First-principles data

HfNbSiO6 (Imm2) (on the lattice of HfNbTiO6) was studied in PBEsol, where its electronic density of states near the Fermi level (within about 0.2 eV) equals 0.112 states/eV per atom.
WMo (Cmmm) was studied in WC, where its electronic density of states near the Fermi level (within about 0.2 eV) equals 0.520 states/eV per atom and its average Fermi velocity equals 8.237 10⁵ m/s.
Within r²SCAN, SrPbTiSnS6 (F-43m) is found to have an electronic density of states near the Fermi level (within about 0.2 eV) of 0.227 states/eV per atom.
Within PBEsol, PtFeNi6 (Fm-3m) (-1.5% biaxial strain in the (001) plane) is found to have an electronic density of states near the Fermi level (within about 0.2 eV) of 1.135 states/eV per atom, a spin polarization near the Fermi level of -67.39 %, a largest local magnetic moment (spin contribution) of 2.953 μB, a strain energy of 5.050 meV atom⁻¹ and a mean in-plane stress (negative in compression) of -4.887 GPa.
Within PBE, delafossite PdCoO2 (remark: doubtful) is found to have an electronic density of states near the Fermi level (within about 0.2 eV) of 0.184 states/eV per atom and an average Fermi velocity of 4.693 10⁵ m/s.
elemental silver (Im-3m) was studied in RPBE (remark: doubtful), where its electronic density of states near the Fermi level (within about 0.2 eV) equals 0.284 states/eV per atom.
Within PBE, TaNbCN (Pm) (+3% uniaxial strain along [100]) is found to have an electronic density of states near the Fermi level (within about 0.2 eV) of 0.569 states/eV per atom, a strain energy of 3.331 meV atom⁻¹ and a σ (uniaxial, tension positive) of 2.836 GPa.
Within PBE, Mn4GaAlB4 (C2/m) is found to have an electronic density of states near the Fermi level (within about 0.2 eV) of 0.543 states/eV per atom, a spin polarization near the Fermi level of 37.36 % and a largest local magnetic moment (spin contribution) of 0.450 μB.